Formula & Symmetry & Case & Functional & Remark & Result \\
\hline
Pb$_{6}$SiO$_{8}$ & F$\bar{4}$3m, #216 & - & optB86b-vdW+U & - & mean electron mass 0.43 m_e \\
CaAgP & P6$_{3}$/mmc, #194 & - & HSE06 & without LO-TO splitting & top optical phonon 264 cm-1 \\
PdAu & R-3m & - & EAM (force field) & - & volume 16 Å³/atom \\
ordered W$_{0.75}$Mo$_{0.25}$Se$_{2}$ & P$\bar{6}$m2, #187 & - & rVV10 & - & volume 21 Å³/atom \\
Mg$_{3}$Hf$_{3}$Cu$_{3}$ZnIn$_{2}$ & Imm2, #44 & - & PET-MAD-S 1.6 (machine-learned potential) & - & transverse speed of sound in a polycrystal 2.165 km/s; elastic Debye temperature 276.5 K \\
In$_{3}$BSb$_{4}$ & I$\bar{4}$2m, #121 & - & GGA-PBEsol & - & bulk modulus 52 GPa \\
LaIrP & I4$_{1}$md, #109 & - & HSE06 & without LO-TO splitting & top optical phonon 339 cm-1 \\
wurtzite MgSe & P63mc & -2.4% biaxial strain in the (10-10) plane & WC & - & volume 26 Å³/atom \\